DFT results

Crystal & System & Theory & Remark & Vacancy-hop activation energy relative to Ru self-diffusion (migration barrier difference minus binding energy) [eV] \\
\hline
Y on Ru's site in amorphous Ru50Ta50 & mean over sites & r2SCAN & this method missed its lab check; a learned potential made the glass; only 1 site gave a value; sites were chosen for an easy hop of the host's atom & -1.83 \\
substitutional Pt on the Ru site in amorphous Ru72B28 & mean over sites & RPBE on r2SCAN geometries & the same calculation in r2SCAN missed its lab check; a learned potential made the glass; some hops differ from the host atom's; sites were chosen for an easy hop of the host's atom & -0.48 \\
substitutional Nb on the Ru site in amorphous Ru72B28 & mean over sites & PBEsol on r2SCAN geometries & the same calculation in r2SCAN missed its lab check; a learned potential made the glass; some hops differ from the host atom's; only 2 sites gave a value; sites were chosen for an easy hop of the host's atom & -0.70 \\
Zr on Ru's site in amorphous Ru50Ti50 & mean over sites & PBEsol on r2SCAN geometries & the same calculation in r2SCAN missed its lab check; a learned potential made the glass; only 1 site gave a value; sites were chosen for an easy hop of the host's atom & -0.51 \\